Simulation summary

At the HSE06 level, Sc2PbSnO6 (R3, #146) shows a formation energy per atom of -2.5 eV per atom.

At the PBEsol+DMFT level, NbRhSn half-Heusler shows a largest lasting magnetic moment of any d shell in the paramagnetic regime of 0.060 μB and a largest instantaneous d-shell magnetic moment of 1.741 μB.

According to PBEsol, RhCuAl6 (Cmmm, #65) has a mean atomic volume of 15 A^3/atom.

According to PBEsol+U, ZnAl2Se4 (P-42m, #111) (+0.75% uniaxial strain along [110]) has a lowest zone-center optical phonon frequency (negative if imaginary) of 81.16 cm^-1, an average electronic part of the relative permittivity of 6.594 and an orientationally averaged refractive index in the long-wavelength limit of 2.568.

At the r²SCAN+D3(BJ)-ATM+SOC level, BeCdZn2Te4 (R3m) shows a mean atomic volume of 28 A^3/atom.

At the r2SCAN level, Si4GeC3 (P-43m, #215) (-0.8% biaxial strain in the (001) plane) shows a lowest zone-center optical phonon frequency (negative if imaginary) of 215.6 cm^-1.

At the PBEsol level, Hf3Mo2WN6 (R32, #155) (remark: doubtful: the cell and its end members may not have kept one structure) shows a mixing energy relative to HfWN2 and HfMoN2 in the P-6m2 structure of -5.974 meV/atom.

At the r2SCAN level, ordered Zn0.2Cd0.8Se (I-4, #82) shows a hole effective mass mh* harmonically averaged over directions of 0.241 m_0.